Simulation summary

Crystal, Symmetry, Theory, Energy of formation [eV/atom]
RbTa(PO4)2, C2/m, r²SCAN, -2.68
SrCa2FeTe4Cl, I4/mcm, GGA-PBE, -1.16